formula & symmetry & case & theory & remark & mean Fermi velocity [×10⁵ m/s] \\
\hline
La2TeI2 & R-3m & r2SCAN structure & LAK & without dispersion, so weakly bound layers or chains may lie too far apart & 4.79 \\
In3MgSr & I-4m2, no. 119 & r2SCAN structure & GGA-PBEsol & - & 8.73 \\
Pt2Al3 & P-3m1 & r2SCAN structure & GGA-PBEsol & - & 10.3 \\
IrSn2 & Fm-3m, no. 225 & r2SCAN structure & r2SCAN meta-GGA & - & 8.80 \\
CaPdSn2 & Cmcm & r2SCAN structure, axes a < c < b & r2SCAN + spin-orbit coupling & - & 8.10 \\
Be12Pd & I4/mmm, no. 139 & r2SCAN structure & r2SCAN meta-GGA & - & 6.76 \\
Al3Ni5 & Cmmm, no. 65 & r2SCAN structure, axes c < a < b & GGA-PBEsol & - & 4.08 \\
Ge3NiY & Cmmm, no. 65 & r2SCAN structure, axes a < c < b & HSE06 hybrid DFT & - & 8.83 \\
Cu2O5Sr2 & Pbam, no. 55 & r2SCAN structure, axes c < a < b & LAK & it has a gap, or nearly one, in some functional, so may be no metal & 2.37 \\
B2 nickel monoaluminide & - & r2SCAN structure & GGA-PBEsol & - & 7.72 \\
B4MgOs3 & Cmcm, no. 63 & r2SCAN structure, axes a < c < b & GGA-PBEsol & - & 4.11 \\
InNTi2 & P6_3/mmc, no. 194 & r2SCAN structure & r2SCAN + spin-orbit coupling & - & 3.83 \\
rock-salt yttrium monotelluride & Fm-3m, no. 225 & r2SCAN structure & LAK & without dispersion, so weakly bound layers or chains may lie too far apart; the lattice has imaginary phonons at 295 K in one or more functionals & 8.41 \\
cubic Laves phase Be2Cu & - & r2SCAN structure & LAK & - & 9.37 \\
Ca2InPt2 & C2/c, no. 15 & r2SCAN structure, axes b < c < a & r2SCAN meta-GGA & - & 5.24 \\
V8N & P42/mnm & r2SCAN structure & LAK & - & 2.86 \\
beta-WB & Cmcm & r2SCAN structure, axes c < a < b & HSE06 hybrid DFT & - & 9.11 \\
AgLi2Sn2 & I4_1/amd, no. 141 & r2SCAN structure & HSE06 hybrid DFT & - & 9.82 \\
L11 silver antimony telluride & - & r2SCAN structure & GGA-PBEsol & without dispersion, so weakly bound layers or chains may lie too far apart; the lattice has imaginary phonons at 295 K in one or more functionals & 6.38 \\
Pt3Zr5 & P6_3/mcm, no. 193 & r2SCAN structure & r2SCAN + spin-orbit coupling & - & 2.02 \\
WPt2 & Immm & r2SCAN structure, axes a < b < c & r2SCAN meta-GGA & - & 6.70 \\
Pd2Tl & Pnma, no. 62 & r2SCAN structure, axes b < a < c & HSE06 hybrid DFT & - & 8.25 \\
CNb2S MAX phase & - & r2SCAN structure & r2SCAN meta-GGA & - & 5.91 \\
GeNiTa & Pnma, no. 62 & r2SCAN structure, axes b < a < c & r2SCAN + spin-orbit coupling & - & 3.17 \\